Calculated properties

- Ti4MoN4 [I4/m, #87]: r²SCAN magnetic moment 0.00 μB per atom
- Ni4SnAs3 [P-6m2, #187]: Meep, on r2SCAN wire-grid extinction ratio at 248 nm 26.2 dB, wire-grid transmittance at 248 nm 50 %
- α-CdP2: HSE06 computed band gap 2.12 eV; vs experiment: CdP2 (phase not stated): band gap = 1.93 eV (approximate)
- SnAsTe3 [R3m, #160]: r2SCAN+rVV10, from the Fermi surface mean plasma frequency 3.34 eV
- Al4SiC4 [Pnma, #62]: HSE06 magnetic moment 0.00 μB per atom
- ordered ZnSe0.75S0.25 [P-43m, #215]: a photodiode's simulation (drift-diffusion, with HSE06's gap and AMSET on r2SCAN's bands) (remark: for evenly absorbed light, since the calculation absorbs none) photodiode bandwidth 17.51 GHz, saturation current density 4350.2 A/cm²
- Ta3Te2 [R32, #155]: r²SCAN density 10.85 g/cm³, energy above competing phases 926 meV/atom, cohesive energy 5.08 eV/atom, states at Fermi level 1.01 per eV per atom
- olivine-type Ca2GeO4: evGW0 from r2SCAN least direct gap by evGW0 6.97 eV